* Ba-Zn-Al compound Ba4ZnAl (P4/mmm): SCAN+rVV10 electronic density of states near the Fermi level (within about 0.4 eV) 0.892 states/eV per atom
* Pt2Sn3 (P63/mmc), Fe substituting for Pt, 25% Fe: optB86b-vdW electronic density of states near the Fermi level (within about 0.4 eV) 0.538 states/eV per atom, spin polarization near the Fermi level -31.88 %, total magnetic moment per cell 0.962 μB, maximum local spin moment 1.143 μB
* Ti4MoWP4 (titanium molybdenum tungsten phosphide) (P4/m): r²SCAN electronic density of states near the Fermi level (within about 0.4 eV) 0.547 states/eV per atom, Hill shear modulus 108.8 GPa, aggregate Young's modulus Y (VRH) 272.7 GPa, mixing energy relative to Ti2WP2 and Ti2MoP2 in the P4/mbm structure -0.875 meV/atom, isotropic Poisson ratio (VRH) 0.253, longitudinal sound velocity vl (polycrystalline) 6.848 km/s
* Mn-Al compound Mn5Al (Cmmm): r²SCAN (remark: doubtful) electronic density of states near the Fermi level (within about 0.4 eV) 0.859 states/eV per atom, spin polarization near the Fermi level 14.62 %, maximum local spin moment 3.022 μB
* Sc-Pd-Ni compound ScPdNi2 (P4/mmm), Au substituting for Pd, 1 in 8: EV93 electronic density of states near the Fermi level (within about 0.4 eV) 0.831 states/eV per atom, maximum local spin moment 0.245 μB
* Ir3NiB3 (iridium nickel boride) (R-3), Se substituting for B, 8.33% Se: r²SCAN electronic density of states near the Fermi level (within about 0.4 eV) 0.374 states/eV per atom
* V-W compound V9W (P2_1/m): WC electronic density of states near the Fermi level (within about 0.4 eV) 1.500 states/eV per atom
* HfPtSi (hafnium platinum silicide) (P2_1/m), neutral Pt self-interstitial, 36-atom cell: r²SCAN electronic density of states near the Fermi level (within about 0.4 eV) 0.315 states/eV per atom
* TaHf2S5Te (P3m1), P substituting for S (site 4 of 5), 1 in 20: r²SCAN electronic density of states near the Fermi level (within about 0.4 eV) 0.358 states/eV per atom
* Co-Ga compound Co5Ga (C2/m): PBEsol+SOC electronic density of states near the Fermi level (within about 0.4 eV) 1.212 states/eV per atom, maximum local spin moment 1.527 μB, maximum absolute site-resolved orbital moment m_orb 0.076 μB
* Rh-Al compound Rh2Al5 (P6_3/mmc): HSE12s electronic density of states near the Fermi level (within about 0.4 eV) 0.122 states/eV per atom
* Sr-Pd-Cu-Sn compound Sr2PdCu3Sn4 (P-4m2), neutral Cu vacancy (4-fold site), 30-atom cell: OFR2 electronic density of states near the Fermi level (within about 0.4 eV) 0.463 states/eV per atom
* Ta2NbV2N5 (tantalum niobium vanadium nitride) (P3m1), neutral antisite vanadium on the Ta sublattice (site 1 of 2), 40-atom cell: HSE06 electronic density of states near the Fermi level (within about 0.4 eV) 0.051 states/eV per atom
* PbO2 (Pnma), Zr substituting for Pb, 1 in 8: PBEsol (remark: doubtful: the average over energy may be far from the value at the Fermi level itself, and can even change the other way) electronic density of states near the Fermi level (within about 0.4 eV) 0.428 states/eV per atom
* Ti5Si3N (P6_3/mcm), neutral antisite N on the Si sublattice, 36-atom cell: PBEsol electronic density of states near the Fermi level (within about 0.4 eV) 0.533 states/eV per atom
* WPtCu (P4/nmm): HSE06 electronic density of states near the Fermi level (within about 0.4 eV) 0.292 states/eV per atom